Calculated properties

Within B2GP-PLYP-D3(BJ)//ωB97X-D3(BJ), the gas-phase dissociative electron attachment e⁻ + MgCpBr → MgBr + Cp⁻ (remark: not checked against measurements) is found to have a thermochemical threshold Eth(0 K) of 1.74 eV.